Simulation summary

[TASK] sodium hexachloropalladate(IV) [R-3], two-dimensional structure, 3 ML: IP = 8.24 eV
[HSE06] lanthanum oxybromide, (101)-oriented film, roughly 14 Å in thickness, outermost La sites occupied by Y: IP = 5.63 eV
[rVV10] SbAt₃ [R-3], two-dimensional structure, 1-layer slab: IP = 5.85 eV
[HSE06] (11-20)-oriented Ca₂AsI surface [R-3m], d_slab = 4.3 Å: IP = 4.39 eV
[HISS] Tl2MnCl2Br4 [I4/mmm], (101) surface, 17.1 Å film: IP = 7.63 eV
[PBEsol] (110)-oriented InAlSe₂ surface [P-1], d_slab = 14.1 Å: IP = 4.96 eV
[r2SCAN] (110)-oriented BaScCuTe₃ surface [P2₁/m], d_slab = 7.6 Å: IP = 4.22 eV
[r2SCAN+rVV10] (110)-oriented K₂MnHgCl₆ surface [P-1], d_slab = 10.8 Å (remark: not the ground state): IP = 6.33 eV
[mBEEF] Mo₂SSe₂Te, neutral vacancy on the selenium sublattice (site 1 of 2) in a sheet, 36-atom simulation cell (remark: doubtful): IP = 4.98 eV
[HSE03] BiIn₂SbTe₆, two-dimensional structure (remark: doubtful): IP = 5.25 eV
[HSE06] In3GaAlSb5 [Imm2], (100) surface, 4.5 Å film: IP = 5.18 eV
[PBEsol] MgPb3SnS5 [R3m], (11-20) surface, 8.1 Å film (remark: doubtful: the cells may differ in a second way, such as a distortion that only some of them made, so their differences needn't come from the stated change): IP = 4.64 eV
[MGGAC] Rb2O [R-3m], (11-20) surface, 4.2 Å film (remark: doubtful: the cells may differ in a second way, such as a distortion that only some of them made, so their differences needn't come from the stated change): IP = 1.61 eV
[HSE06] TlAlPo2 [I4/mcm], (100) surface, 8.6 Å film: IP = 5.56 eV
[HSE06] (10-10)-oriented Cs₃ClBr₂ surface [P-3m1], d_slab = 8.7 Å: IP = 5.67 eV
[HSE12+SOC] (11-20)-oriented CsHgBiF₆ surface [P312], d_slab = 6.2 Å: IP = 8.50 eV